compound  space group  case  method  remark  result
GaAs (F-43m) with Mg on 1.56% of the Ga sites (3.4×10²⁰ cm⁻³)  -  periodic array of neutral dopants, at the undoped r2SCAN lattice, no spin-orbit coupling  TASK on r²SCAN geometries  the same calculation in HSE06 missed its lab check  calculated change in the band gap on doping (between the host-like band edges) 0.000 eV
cubic InP  F-43m  P vacancy, in its lowest form at each charge  DD-r²SCAN  -  relaxation volume (charge -1, Fermi level at the valence band top) -24.9 Å³; relaxation volume (charge -1, Fermi level at the conduction band bottom) -38.9 Å³; slope of the formation energy with tensile biaxial strain in the (001) plane (charge -1, Fermi level at the valence band top, minimum over orientations) 18 meV/%; slope of the formation energy with tensile biaxial strain in the (001) plane (charge -1, Fermi level at the valence band top, maximum over orientations) 264 meV/%; slope of the formation energy with tensile strain under uniaxial stress along [110] (charge -1, Fermi level at the valence band top, minimum over orientations) 9 meV/%; slope of the formation energy with tensile strain under uniaxial stress along [110] (charge -1, Fermi level at the valence band top, maximum over orientations) 131 meV/%
clean Cu(111) surface  -  O atom (bonded to S, and to Cu of the surface) of intact adsorbed SO2, coverage 1.14 per nm²  PBEsol ΔSCF on r²SCAN+rVV10 geometries  -  core-level O 1s binding energy (from the Fermi level, calibrated to one measured line) 530.37 eV
Ru in place of one Mo atom 0.7 Å below the Mo(111) surface  -  -  r²SCAN+rVV10 on rescaled rev-vdW-DF2 geometries  the same calculation in rev-vdW-DF2 missed its lab check on pure metals  substitution energy (Ru taken from solid Ru, Mo returned to solid Mo) 0.06 eV; segregation energy (from the like site 5.2 Å deep, negative if this site is favored) -0.51 eV
gas-phase dissociative electron attachment e⁻ + NMe2Pr → CH2NMe2⁻ + C2H5  -  parent molecule: N,N-dimethylpropylamine  r²SCAN-D4//ωB97X-D3(BJ)  not checked against measurements  thermochemical threshold energy at 0 K 3.38 eV
β-Si3N4  P63/m  vacancy of Si next to interstitial O, charge -3, spin 1/2, about Cs symmetry, nucleus: N with 2 Si at 1.61 to 1.62 Å, 3.65 Å from the atom with the most spin  r²SCAN on HSE06 geometries  in a test radical the isotropic part was over 25% off the all-electron value  isotropic ¹⁴N hyperfine coupling a 9.56 MHz; axial ¹⁴N hyperfine coupling b (A∥ = a + 2b) 1.57 MHz
gaseous W(OMe)  -  name: methoxotungsten  binary-encounter-Bethe (BEB) theory on Hartree-Fock orbitals with an ωB97M-V threshold  not checked against measurements; Hartree-Fock's electronic state may differ from DFT's; a ground state's spin is unsure  total electron-impact ionization cross section at 50 eV 9.52 Å²; total electron-impact ionization cross section at 70 eV 9.83 Å²; total electron-impact ionization cross section at 100 eV 9.47 Å²; total electron-impact ionization cross section at 200 eV 7.51 Å²; total electron-impact ionization cross section at 500 eV 4.44 Å²; total electron-impact ionization cross section at 1000 eV 2.71 Å²
LuCoC2 (lutetium cobalt carbide)  Amm2  r2SCAN structure, axes a < b < c  HSE06  -  ballistic conductance per area (across the (111) plane) 0.263 ×10¹⁵ S/m²
gaseous trichlorooxovanadium (VOCl3)  -  O atom (bonded to V), isolated molecule  PBEsol ΔSCF on r²SCAN+rVV10 geometries  its lab check passed, but lacked some of these elements  core-level O 1s binding energy (from the vacuum level, calibrated to one measured line) 538.52 eV; core-level O 1s binding-energy shift (relative to O bonded to 2 H in gaseous H2O) -1.38 eV
InGaZnO4 (indium gallium zinc oxide)  P2/m  Al replacing Ga adjacent to antisite Zn on the Ga sublattice, Ga and Zn ordered in rows, charge 0, spin 1/2, about Cs symmetry, nucleus: In with 6 O at 2.15 to 2.23 Å, 4.42 Å from the atom with the most spin, mean of 2 alike  r²SCAN on HSE06 geometries  -  net spin on the atom (in its Voronoi cell) 0.000 electrons
OH-terminated α-cristobalite SiO2(101) bearing 4.9 single Si–OH groups per square nanometer  -  surface O atom (bonded to Si, and to Hf of the adsorbate; 0.4 Å below the adsorbate-free surface's top heavy atom) beside the adsorbed product of the step O-Hf(NEt2)3* + H → O-Hf(NEt2)2(NEtCHMe)* + H2 (earlier: Hf(NEt2)4 binds at O-H and loses NEt2 as HNEt2), coverage 0.61 per nm²  HSE06 ΔSCF on r²SCAN+rVV10 geometries  its lab check passed, but had no case like this; the product may have lower forms  core-level O 1s binding energy (from the vacuum level of the adsorbate-free surface, calibrated to one measured line) 536.30 eV; core-level O 1s binding-energy shift (relative to the substrate's own line) -1.65 eV
gas-phase reaction Hf(CH3O)3Cp + cyclo[OSiH2OSiH2OSiH2] → Hf(OSiH2OSiH2OSiH2OCH3)(CH3O)2Cp  -  second reactant: a molecular model of a siloxane ring of three Si; surface modeled: silica  transition-state theory with Eckart tunneling on ωB97M-V//ωB97X-D3(BJ)  not checked against measurements; overstated, as the saddle lies below the reactants  log10 of the rate constant in cm³ molecule⁻¹ s⁻¹ (100 °C, high-pressure limit) -12.3; log10 of the rate constant in cm³ molecule⁻¹ s⁻¹ (200 °C, high-pressure limit) -13.3; log10 of the rate constant in cm³ molecule⁻¹ s⁻¹ (300 °C, high-pressure limit) -13.9; log10 of the rate constant in cm³ molecule⁻¹ s⁻¹ (400 °C, high-pressure limit) -14.2
HfO2:Gd,Sc (P21/c monoclinic), Gd on 6.25% and Sc on 6.25% of cation sites, compensating vacancies on 3.12% of O sites  -  stress-free, one quasi-random Hf28Gd2Sc2O62 cell  HSE06 on r²SCAN+rVV10 geometries  not checked against measurements  energy relative to the polar Pca21 phase -57.3 meV per formula unit
Ge(100)-(2×1):H with one H per dimer atom  -  etch step (*Ge)2GeF2 + HF(g) → (*Ge)GeF3 + *GeH (HF breaking the Ge-Ge back bond; once the site has reacted with 1 HF), 1.28 nm² cell  transition-state theory on HSE06-D3(BJ)//r²SCAN+rVV10 with a ωB97M-V cluster correction  r2SCAN+rVV10 missed its lab check on barriers  log10 of the rate of crossing the barrier in s⁻¹ (from the gas at 1 Torr, per free site, 25 °C) -24.2; log10 of the rate of crossing the barrier in s⁻¹ (from the gas at 1 Torr, per free site, 250 °C) -12.4; log10 of the rate of crossing the barrier in s⁻¹ (from the gas at 1 Torr, per free site, 600 °C) -6.1; log10 of the rate constant of crossing the barrier in s⁻¹ (from the adsorbed state, 25 °C) -20.8; log10 of the rate constant of crossing the barrier in s⁻¹ (from the adsorbed state, 250 °C) -6.4; log10 of the rate constant of crossing the barrier in s⁻¹ (from the adsorbed state, 600 °C) 1.3
Cl–Si bond cleavage in adsorbed SiCl on W(110), leaving Cl* and Si*  -  -  optB88-vdW//rev-vdW-DF2  the same calculation in rev-vdW-DF2 missed its lab check; the saddle is mainly another motion than the bond's breaking  activation barrier from the adsorbed reactant 0.41 eV
hydrolysis of the Ge–Sn bond in the GeSn cluster model GeH3-SnH3 by H2O in aqueous solution  -  3 further explicit waters, in pure water, direct path with no adduct  B3LYP-D4/C-PCM  this method missed its lab check  Gibbs energy rise at 25 °C (between the two points that set ωB97M-V's barrier) 134.1 kJ/mol
BH2* dissociation to BH* + H* at the (111) surface of nickel  -  -  RPBE//rev-vdW-DF2  not checked against measurements  reaction energy (each species adsorbed separately) -0.16 eV
tungstenite (WS2)  P6_3/mmc  Zn interstitial  r²SCAN+rVV10  the spin is unsure; a lower state may be missing  unpaired electrons (charge +2) 0.0; unpaired electrons (charge +1) 1; unpaired electrons (charge 0) 0.0; local moment on the Zn atom (charge +1, in its PAW sphere) 0.16 μB
polar orthorhombic (Pca21) ZrO2 with Co on 6.25% of the cation sites and compensating vacancies on 3.12% of the O sites  -  stress-free, one quasi-random Zr30Co2O62 cell, single domain, axis 1 the long one and 3 along the polarization as counted from fluorite  HSE06  not checked against measurements  elastic constant C11 307 GPa; elastic constant C22 369 GPa; elastic constant C33 380 GPa; elastic constant C23 124 GPa; elastic constant C13 93 GPa; elastic constant C12 116 GPa
freestanding Hf0.5Zr0.5O2 membrane with (111) faces and 5 cation layers, derived from the polar oIII polymorph (Pca2_1)  -  polar axis c, Hf and Zr in alternate planes, with 1 × (OH⁻ added on the positive face and H⁺ added on the negative face) per 45 Å² cell  r²SCAN on r²SCAN+rVV10 geometries  not checked against measurements  surface energy (mean of both faces, relative to the crystal and free H2O at 0 K) 1.0 J/m²; energy relative to the bulk monoclinic (P21/c) phase and free H2O at 0 K 341.3 meV per cation; energy of the crystal that it was cut from relative to the bulk monoclinic (P21/c) phase 54.6 meV per cation; energy change from the bare film (per pair of charges put on the faces, taking up H2O, negative if favorable) -2.275 eV
suspended 6-cation-layer-thick TiO2 membrane cut parallel to the (001) plane of anatase (I41/amd)  -  2×2 cell, with 6 H2O taken up on each face per 57 Å² cell  LDA on r²SCAN+rVV10 geometries  not checked against measurements; some molecules are loosely bound and turn easily; sensitive to the arrangement of H  magnitude of the difference between its faces' vacuum levels 0.09 eV
the reaction Al(hfac)(CH3)* → Al(CH3)* + hfac* on Rh(211)  -  hfac: hexafluoroacetylacetonate  rev-vdW-DF2  this method puts whole depositions too far uphill  reaction energy (each species adsorbed separately) 0.70 eV
wurtzite-type AlN with zinc substituted on 16.7% and hafnium on 16.7% of the cation sites  -  (0001) film at +2% biaxial strain, one quasi-random Al32Zn8Hf8N48 cell, single domain  LDA  not checked against measurements  elastic constant C11 299 GPa; elastic constant C12 133 GPa; elastic constant C13 126 GPa; elastic constant C33 208 GPa; elastic constant C44 101 GPa
gaseous RhCl2(OH)⁻  -  doublet, anion of: dichloro(hydroxo)rhodium  r²SCAN-D4//ωB97X-D3(BJ)  -  electronic energy of the quartet relative to the doublet 0.34 eV